Crystal & Symmetry & Case & Theory & Remark & ε(0) & experimental value \\
\hline
Al1 As1 Ga2 P2 & Cm & - & PBEsol & - & 12.6 & - \\
BaCaMgTe3 & Cmcm & -1.5% biaxial strain in the (100) plane & r2SCAN & - & 12.2 & - \\
CaHfF6 & Fm-3m & - & LDA & - & 5.5 & - \\
O5 P1 Ta1 & P4/nmm & - & PBEsol & - & 12.7 & - \\
NaPbTeF & P4/nmm & at 6 GPa & r2SCAN & - & 42.3 & - \\
low-cristobalite aluminum phosphate & - & - & PBEsol & - & 3.9 & AlPO4 (phase not stated): static permittivity 3 (microwave dielectric ceramic) \\
Ca1 I1 N1 Sr1 & P$\bar{3}$m1 & - & SG4 & - & 15.4 & - \\
Cd1 Li1 Na1 O4 Ti1 & I$\bar{4}$ & -1.5% (001) biaxial strain & r2SCAN & - & 7.4 & - \\
InGaY2N4 & R3m & - & r2SCAN & doubtful & 13.2 & - \\
Zn3MoO6 & R3 & -2% biaxial strain in the (0001) plane & PBEsol & - & 27.6 & - \\
Mg2 O10 Ti3 Zr1 & Cm & - & PBEsol & - & 23.4 & - \\
Ga2 Se6 Zn3 & R3 & uniaxial ε_[0001] = +2%, ε$_{⊥}$ = 0 & PBEsol & doubtful & 10.9 & - \\
RbNaTe & P4/nmm & - & PBEsol & - & 8.5 & - \\
Ba3SiS5 & I4/mcm & - & r²SCAN+D3(BJ) & - & 14.2 & - \\
Mg1 S1 Se4 Te1 Zn5 & Cm & - & PBEsol & doubtful & 9.9 & - \\
Au1 In2 La1 O6 & P$\bar{1}$ & - & PBEsol & - & 15.4 & - \\